Formula, Space group, Method, Result
C11H17Br2N3Zn, P-1, r²SCAN+rVV10, E_f -0.2 eV/atom
beta-BaCu4S3, -, HSE06 hybrid DFT, calculated direct gap E_g^dir 1.19 eV; calculated band gap with SOC 0.88 eV